| Crystal | Space group | Case | Functional | Result |
|---|---|---|---|---|
| TiAlN<sub>2</sub> | I4<sub>1</sub>/amd, tetragonal | Mn diffusing interstitially, ordered alloy | optB86b-vdW on r2SCAN geometries | magnetic moment of Mn at the transition state 0.79 Bohr magnetons |
| silver | Fm-3m, cubic | Mn substituting for Ag at the unstable stacking fault for 1/6[11-2] slip on (111) | r²SCAN | magnetic moment of Mn at the site nearest the fault plane 4.39 Bohr magnetons; local magnetic moment on Mn in the bulk-like region away from the fault 4.38 Bohr magnetons |
| gallium phosphide | F-43m, cubic | substitutional Mn on the Ga sublattice at an anti-phase boundary on (110), after shear displacement parallel to the boundary plane, starting from the ideal structure, defect charge q = -1 | r2SCAN (VASP) | magnetic moment of Mn at the site nearest the fault plane 4.07 Bohr magnetons; local magnetic moment on Mn in the bulk-like region away from the fault 4.14 Bohr magnetons |
| indium nitride | P6<sub>3</sub>mc, hexagonal | Mn replacing In at the I<sub>2</sub> fault, (0001) plane,, q = -1 | r²SCAN | magnetic moment of Mn at the site nearest the fault plane 4.20 Bohr magnetons; local magnetic moment on Mn in the bulk-like region away from the fault 4.20 Bohr magnetons |
| ruthenium | Fm-3m, cubic | Mn_Ru at the ISF on the (111) plane | r²SCAN | magnetic moment of Mn at the site nearest the fault plane 3.04 Bohr magnetons; local magnetic moment on Mn in the bulk-like region away from the fault 3.27 Bohr magnetons |
| zinc sulfide | F-43m, cubic | Mn_Zn at the ISF on the (111) plane, q = 0 | r²SCAN | magnetic moment of Mn at the site nearest the fault plane 4.45 Bohr magnetons; local magnetic moment on Mn in the bulk-like region away from the fault 4.44 Bohr magnetons |
| scandium trialuminide | Pm-3m, cubic | Mn diffusing by the vacancy mechanism, replacing aluminum, with an aluminum-site vacancy as its partner | RPBE on r2SCAN geometries | magnetic moment of Mn at the transition state 3.37 Bohr magnetons |
| aluminum | Fm-3m, cubic | Mn on one Al site paired with F displaced from the center of a second, vacant Al site, cell with 108 lattice sites, actual separation 4.26 Å, nominal site separation 2.82 Å, no bridging host atom, F 3-fold coordinated to Al | r²SCAN | local magnetic moment on Mn 3.37 Bohr magnetons; local magnetic moment on F 0.00 Bohr magnetons |
| titanium carbide | Fm-3m, cubic | Mn in an interstitial position (Mn<sub>i</sub>) | RPBE on r2SCAN geometries | local magnetic moment on Mn 1.10 Bohr magnetons |
| ditantalum nitride | P-31m, trigonal | Mn diffusing by the vacancy mechanism, replacing tantalum, with a tantalum-site vacancy as its partner | RPBE on r2SCAN geometries | local magnetic moment on Mn in the most stable configuration 2.89 Bohr magnetons |
| dititanium nitride | P4<sub>2</sub>/mnm, tetragonal | Mn diffusing by the vacancy mechanism, replacing titanium, with a titanium-site vacancy as its partner | PBEsol on r2SCAN geometries | local magnetic moment on Mn in the most stable configuration 1.60 Bohr magnetons |
| copper | Fm-3m, cubic | manganese as a solute on the (100) face, stepped (9 -1 1) surface without reconstruction, 11.4 Å terraces, steps parallel to [011], one first-layer Cu at the terrace center replaced by Mn for every 7.6 Å of step | RPBE on rescaled PBEsol geometries | local magnetic moment on Mn 4.1 Bohr magnetons |